First-principles data

compound; space group; system; method; remark; result
h-BN; P6_3/mmc; vacant boron site, at the measured lattice, charge -1, spin 1, about D3h symmetry, nucleus: B with 3 N at 1.44 to 1.45 Å, 2.81 Å from the atom with the most spin, mean of 3 alike; DD-PBE0 on HSE06 geometries; -; "isotropic ¹¹B hyperfine coupling a -0.91 MHz; axial ¹¹B hyperfine coupling b (A∥ = a + 2b) 0.53 MHz; quadrupole coupling eQVzz/h of ¹¹B 3.68 MHz; net spin on the atom (in its Voronoi cell) -0.003 electrons"
alpha-quartz SiO2; P3221; B on Si's site next to B on Si's site, charge -1, spin 1/2, about C1 symmetry, nucleus: B with 4 O at 1.43 to 1.59 Å, part of the defect, 1.59 Å from the atom with the most spin; PBEsol on HSE06 geometries; -; "isotropic ¹¹B hyperfine coupling a -13.2 MHz; axial ¹¹B hyperfine coupling b (A∥ = a + 2b) 2.57 MHz; quadrupole coupling eQVzz/h of ¹¹B 0.86 MHz; net spin on the atom (in its Voronoi cell) -0.010 electrons"
diamond cubic Si; -; boron on a lattice site adjacent to manganese at an interstitial site, charge 0, spin 2, about Cs symmetry, nucleus: B with 4 Si at 2.08 to 2.15 Å and 1 Mn at 2.25 Å, part of the defect, 2.25 Å from the atom with the most spin; r2SCAN on HSE06 geometries; in a test radical the isotropic part was over 25% off the all-electron value; "isotropic ¹¹B hyperfine coupling a -3.52 MHz; axial ¹¹B hyperfine coupling b (A∥ = a + 2b) 0.72 MHz"